* Y2Ge5 (space group Pmmn), (001) surface: r2SCAN adsorption energy of intact H₂ (r²SCAN) -0.13 eV
* monoclinic As3 P1 Sn2 Zn2 (space group C2): the study of doping limits (r2SCAN+rVV10, against HSE06's band edges) E_C − E_F at the n-type doping limit -0.10 eV, lowest Fermi level attainable by p-type doping, referenced to the VBM -0.16 eV, higher of the two doping limits, each measured into the gap from its band edge -0.10 eV
* trigonal K3 O8 Sc1 V2 (space group P-3m1): r2SCAN+rVV10 mass density 3.13 g/cc, signed distance to the hull of all other phases (positive above) -34 meV per atom, cohesive energy (E_coh) 5.64 eV per atom
* tetragonal Ag2 La1 Pd1 (space group I4/mmm), (112) face: r2SCAN E_surf 0.83 J m-2
* rhombohedral As1 Ga1 In1 P1 (space group R3m): r2SCAN+rVV10 magnetization M 0.00 Bohr magnetons per atom
* rhombohedral Mo1 N2 Sc1 (space group R-3m): r2SCAN formation energy -1.30 eV per atom
* Ag3ScCl6 (space group R-3), (0001) surface: r2SCAN+rVV10 CBM depth below vacuum (semi-local functional) 4.40 eV, semi-local DFT ionization potential (IP) 7.46 eV
* tetragonal Au2 Ga1 Pd5 (space group I4/mmm), (112) face: r2SCAN E_surf 1.43 J m-2
* triclinic Ga(CH₂N₂)(CH₄N₂)(CH₅PO₃N₂)₂(PO₃)(OH)₂·H₂O (space group P1): HSE06+D3 cell volume per atom 9.3 Å³ per atom
* rhombohedral C1 Sc2 (space group R-3m): r2SCAN (remark: the magnetic order is undecided) largest local moment 0.02 μB, magnetisation μ_0M 0.04 T, absolute value of the spin polarization at E_F 37 %
* orthorhombic Sm2 Te5 (space group Cmcm): r2SCAN+rVV10 shear modulus 26 GPa, Young's modulus of elasticity 67 GPa
* trigonal O6 Sn1 Ti2 (space group P-31m), Sc dopant on a Ti site (ScTi): the study of a defect (r2SCAN, against HSE06's band edges, with one trapped carrier's self-interaction removed) defect formation energy E_f (E_F at midgap, most favorable chemical potentials) 1.12 eV